Calculated properties

DFT (r2SCAN) run on Ca19In8N7 (space group Fm-3m), neutral v_N center, in the nitrogen-rich limit finished: formation energy = 3.04 eV
DFT-PBEsol run on Ti10O13 (space group C2/m) finished: bulk modulus = 229 GPa
r2SCAN+U run on johannsenite (CaMnSi2O6), (11-1) surface plane finished: surface energy = 1.04 J/m²
r2SCAN+U run on Ruddlesden-Popper Sr3Fe2O6 (space group I4/mmm) finished: formation energy = -2.55 eV per atom; vs experiment: formation enthalpy -684.6 kcal/mol (298 K)
r2SCAN+rVV10 run on scandium pyrogermanate (Sc2Ge2O7) (space group P2_1/c) finished: volume = 12.2 Å³ per atom
DFT (r2SCAN) run on Hg12Cd11AuO24 (space group C2/m), (10-1) surface finished: surface energy = 0.62 J/m²
r2SCAN+rVV10 run on Mg2CdS3 (space group Cc) finished: volume = 23.2 Å³ per atom
DFT (r2SCAN) run on Hf15NbO32 (space group P1), (100) surface plane finished: surface energy = 1.44 J/m²
r2SCAN+rVV10 run on Ti2CuSb3 (space group P-4m2) (remark: with most of the surface rearranged) finished: elongation of the equilibrium shape = 1.03, flatness of the equilibrium shape = 1, share of the equilibrium shape on its main form of face = 63 %, mean surface energy of the equilibrium shape = 0.91 J/m², formation energy of a 5 nm particle = -0.192 eV per atom, sphericity of the equilibrium shape = 0.85
HSE06, as a correction to r2SCAN+rVV10 run on MgZn2Te3 (space group Cc), (010) surface plane finished: ionisation energy by HSE06 = 5.85 eV, electron affinity by HSE06 = 3.11 eV
DFT (r2SCAN) run on Nb2P4O15 (space group P2_1) finished: bulk modulus = 40 GPa
r2SCAN, against HSE06's band edges run on zinc metasilicate (ZnSiO3) (space group Ibam), N_i center (remark: relaxed again into space group Pbca, with a volume 21% smaller than its try's) finished: defect's donor level, below the conduction-band bottom = 3.60 eV, defect's acceptor level, above the valence-band top = 3.75 eV, defect's deepest level, from the nearer band edge = 1.94 eV